orthorhombic B1 Ga2 P3 (No. 44), +3% biaxial strain parallel to (001), zero out-of-plane strain by HSE06@PBE → calculated electronic band gap 1.5 eV
PbSnTe2 (R-3m) by GGA-PBE → lowest optical-branch frequency at the BZ center (negative for an imaginary mode) -36.39 1/cm
orthorhombic Mo1 O9 W2 (No. 65), at 7.5 GPa by RPBE → V/N 15 Å^3/atom
cubic double perovskite Sr2GaSbO6, biaxial ε∥ = +2%, (110) plane by GGA-PBEsol → V/N 13 Å^3/atom